{"formula": "TiPd5Sn", "sg": "P4/mmm", "xc": "r²SCAN", "bare conduction-electron plasma energy Ep [eV]": 2.46, "lowest volume plasmon energy Ep [eV]": 9.15, "plasmonic figure of merit −ε′/ε″ at 633 nm": 0.08, "solar absorptance of an opaque sample [%]": 37, "daylight transmittance of a 10 nm film [%]": 11, "spectral extent of optical hyperbolicity [eV]": 0.00}
{"formula": "FeAl", "sg": "R-3m", "xc": "r²SCAN", "shear modulus G [GPa]": 67.4, "E-modulus [GPa]": 173, "ν": 0.29, "density [g/cm³]": 5.23, "inverse volume compressibility [GPa]": 134, "AU": 0.15, "measured": "FeAl (B2, Pm-3m): bulk modulus 152 GPa; FeAl (Pm-3m): Young's modulus 260 GPa, density 5.56 g/cm³"}